Calculated properties

| Formula | Symmetry | Case | Theory | Remark | (0/+) donor level above the valence band [eV] | Donor ionization energy (0/+) [eV] |
|---|---|---|---|---|---|---|
| ordered Ga0.875Al0.125As | F-43m | point defect Sn_Ga, chemically ordered alloy, 4a site, 4 As neighbors, mean bond length 2.46 Å | r²SCAN with HSE06 band edges + a hydrogenic model with r²SCAN's band mass | spin-orbit coupling matters here, and is left out; this method missed its lab check | 1.48 | 0.01 |